DFT results

Task: estimate the HSE06 on r²SCAN geometries result for a Ga atom (bonded to 5 O; 3.94 Å from the defect) at interstitial H (charge -1; as a hydroxyl; nearest metals Ga at 2.4 Å, Zn at 2.6 Å, In at 2.6 Å, Ga at 3.0 Å and Ga at 3.1 Å) in low-density non-crystalline InGaZnO4 (mass density 4.75 g/cm³) (remark: such values missed their lab check; a learned potential made the glass; metals trap two of the electrons, and in HSE06 such forms are almost never as stable as charge +1; includes a lasting rearrangement of the glass).
Answer: quadrupole interaction constant C_Q of the ⁷¹Ga nucleus -8.7 MHz

Task: estimate the r²SCAN + transition-state theory with r²SCAN vibrations result for the Al monovacancy on the La termination of C15-type Al2La(331) (ideal cut, lowest-energy termination) (remark: this method missed its lab check on pure metals' adatoms; uses lower magnetic states in which it wasn't relaxed; this ideal face wouldn't be stable in equilibrium).
Answer: log₁₀(D_∥ / cm² s⁻¹) of the defect at 300 °C, parallel to [-110] -10.5, log₁₀ δD (surface mass transport, cm³/s, 100 °C, along [-110], stoichiometric) -31.4, log₁₀ δD (surface mass transport, cm³/s, 300 °C, along [-110], stoichiometric) -23.7 and log₁₀ δD (surface mass transport, cm³/s, 400 °C, along [-110], stoichiometric) -21.5

Task: estimate the ωB97X-D3(BJ) result for the gas-phase reaction Mo(MeCp)(CO)2(NO) + SiH(NH2)3 → MoH(CO)2(NO) + Si(NH2)3(cyclo[C(CH3)CHCHCHCH]) (second reactant: a molecular model of a hydride on nitride; surface modeled: silicon nitride).
Answer: entropy of reaction at 298 K and 1 bar 27.2 J/(mol K) and ΔZPE of reaction -10.6 kJ mol⁻¹

Task: estimate the LDA result for tetragonal HfO2:Al,Nb (P42/nmc, 6.25% Al and 6.25% Nb relative to all cations) (clamped to the polar phase's (001) plane at 0% biaxial strain, in its own lowest orientation, one quasi-random Hf28Al2Nb2O64 cell) (remark: not checked against measurements; the tetragonal cell is distorted, and is tetragonal only on average).
Answer: smallest of the three pseudocubic lattice parameters 4.941 Å, middle pseudocubic lattice parameter 5.019 Å and longest pseudocubic lattice parameter 5.179 Å

Task: estimate the r²SCAN+rVV10 result for the reaction [C5H7O2]* + Mo(MeCp)(CO)2(NO) → [C5H7O2]Mo(MeCp)(CO)(NO)* + CO (Mo(MeCp)(CO)2(NO) = dicarbonyl(methylcyclopentadienyl)(nitrosyl)molybdenum) at a full inhibitor layer of acetylacetone (enol) (bound by Hacac → C5H7O2* + ½ H2; 3.4 per nm²), less one molecule per cell, on bare TiN(100) (1.78 nm² cell) (remark: an unconfirmed saddle).
Answer: partial charge of the reacting O atom at the transition state from Bader analysis -1.27 e, partial charge of the reacting Mo atom at the transition state from Bader analysis 1.64 e and partial charge of the reacting C atom at the transition state from Bader analysis 1.02 e

Task: estimate the LDA result for perovskite SrTiO3 with 1 In for Ti and 1 Ta for Ti in 4 formula units (lowest arrangement found, stress-free, space group P1, pseudocubic axes a ≤ b ≤ c, single domain at 0 K and fixed strain) (remark: the same calculation in r2SCAN+rVV10 missed its lab check; the cell is polar, so this may be a frozen ferroelectric's response; omits the quantum motion that keeps real SrTiO3 non-polar).
Answer: dielectric constant along c between fields of ±1 MV/cm 77.1, field-induced polarization at 1 MV/cm along c (stiffer field polarity) 5.86 μC cm⁻², electrostatic energy density stored under a c-axis field of 1 MV/cm in the stiffer sense 2.82 J/cm³, polarization change ΔP from 0 to 1 MV/cm along the softer of the ±c directions 7.62 μC cm⁻² and capacitive energy density at a c-axis field of 1 MV/cm (dielectrically softer polarity) 3.68 J/cm³

Q: What does rev-vdW-DF2 give for an antiparallel bilayer of HfSe2 on ZrSe2 in AbC BaC stacking (sites lettered from the bottom, anions in capitals, strained to a common lattice) (remark: not checked against measurements)?
A: The electrostatic potential difference (vacuum above minus vacuum below) is -50.3 mV, the wavenumber of the rigid-layer shear mode is 12.4 cm⁻¹ and the rigid-layer compressional mode frequency is 29.7 cm⁻¹.

Q: What does PBE0-D3(BJ)/SMD//B3LYP-D4 give for the aqueous cleavage of the Si-H bond of SiF3-H by water (3 further explicit waters, in pure water, associative path) (remark: this method missed its lab check)?
A: The ΔG‡ at 25 °C (maximum rise in G from the reactants or any prior minimum) is 54.6 kJ mol⁻¹ and the common logarithm of the transition-state theory (TST) rate per bond per second in pure water at 25 °C is 3.2.

Task: estimate the transition-state theory on rev-vdW-DF2//r²SCAN+rVV10 result for the reaction [C2H3O2]* + Hf(MeCp)2Me2 → Me* + [C2H3O2]Hf(MeCp)2Me (Hf(MeCp)2Me2 = dimethylbis(methylcyclopentadienyl)hafnium) at a full inhibitor layer of acetic acid (bound by AcOH + NH2* → C2H3O2* + NH3; 4.3 per nm²), less one molecule per cell, on amorphous Si3N4 with 4.3 NH2 and 4.3 NH per nm² (1.16 nm² cell, gas at 10 Pa) (remark: not checked against measurements; crowded by its periodic images; from a constrained structure, not a true saddle; its edge-sharing tetrahedra may be unusually reactive; one patch of a glass that a learned potential made; the slab has a lower form; with estimated vibrations).
Answer: E_a(from adsorbed state, 250 °C) in the Arrhenius rate law 1.71 eV and log10 of the forward rate constant from the adsorbed state (s⁻¹) at 250 °C -4.5

Q: What does ωB97M-V/SMD//B3LYP-D4 with no outer waters give for the aqueous conversion of [In(C2H3O2)(H2O)5]²⁺ (octahedral, singlet, ligand bound by 1 carboxyl O) to [In(C2H3O2)(H2O)5]²⁺ (pentagonal bipyramidal, singlet, ligand bound by 2 carboxyl O) (ligand, in any protonation state: acetate) (remark: not checked against measurements)?
A: The standard Gibbs energy change at 25 °C is -1.1 kJ mol⁻¹.

Q: What does HSE06 on r²SCAN geometries give for a Zn atom (neighbours O at 1.94, 1.99 and 2.01 Å; H at 1.70 Å; nearest metal Zn at 2.90 Å; 1.7 Å from the defect) at interstitial H (charge 0; as H on metal; nearest metals Zn at 1.7 Å, Zn at 1.7 Å, Zn at 2.6 Å, Zn at 2.8 Å and Zn at 3.1 Å) in amorphous indium gallium zinc oxide with an atomic ratio of In:Ga:Zn = 2:1:3 (remark: a learned potential made the glass; this form is never the stable one in HSE06)?
A: The site-projected s spin magnetisation (PAW sphere) is -0.010 electrons, the p-orbital spin population in the atom's PAW sphere is 0.017 electrons and the atomic d spin population ρ_d within the PAW radius is 0.043 electrons.

Task: estimate the r²SCAN result for an In atom (bonded to 6 O; 3.56 Å from the defect) at an O vacancy (charge +2; the missing O was bonded to 3 In and 1 Ga; nearest metals Ga at 2.2 Å, In at 2.3 Å, In at 2.4 Å, In at 2.5 Å and Zn at 3.2 Å) in amorphous In-Ga-Zn oxide (In:Ga:Zn = 3:1:2) (remark: such values missed their lab check, which had only other elements; a learned potential made the glass).
Answer: indium-115 quadrupolar coupling C_Q 193 MHz and electric field gradient asymmetry parameter 0.77

Q: What does PBEsol on rescaled r²SCAN geometries give for a free-standing (100) nanofilm (thickness 0.62 nm) of Au (Fm-3m, no. 225) (3 atomic layers, 300 K, current along [001]) (remark: not checked against measurements)?
A: The width-normalised ballistic conductance for a chemical potential shift of -0.2 eV is 7.50 G₀/nm, the width-normalised ballistic conductance for a chemical potential shift of -0.1 eV is 7.68 G₀/nm, the width-normalised ballistic conductance for a chemical potential shift of +0.1 eV is 7.91 G₀/nm and the width-normalised ballistic conductance for a chemical potential shift of +0.2 eV is 8.10 G₀/nm.

Task: estimate the HSE06 (partly with r²SCAN force constants) + T-matrix and Boltzmann transport result for Ba on Ga's site in wurtzite GaN (P63mc) (charge -1, no free-carrier scattering, 1e20 defects/cm³, averaged over directions) (remark: the same calculation in r2SCAN missed its lab check on dopants that give free carriers; from a small supercell, whose images affect the defect strongly).
Answer: κ_lat at 300 K with the defects modeled as pure mass disorder 147 W/(m·K)

Q: What does r²SCAN give for N on O's site in amorphous In-Zn oxide (In:Zn = 1:5) (charge 0, with N bonded to Zn at 1.91 Å, Zn at 2.04 Å, Zn at 2.05 Å, In at 2.42 Å) (remark: a learned potential made the glass)?
A: The atoms-in-molecules (AIM) charge on that nitrogen atom is -1.21 e.

Task: estimate the scalar-relativistic r²SCAN result for an isolated neutral K–W atom pair (lowest electronic state found, positive if the W end is positive).
Answer: dipole moment at a separation of 0.7 Å -0.57 D, dipole moment at a separation of 0.8 Å 1.03 D, dipole moment at a separation of 0.9 Å -0.77 D, dipole moment at a separation of 1 Å -0.48 D, dipole moment at a separation of 1.1 Å 0.10 D and dipole moment at a separation of 1.2 Å 0.31 D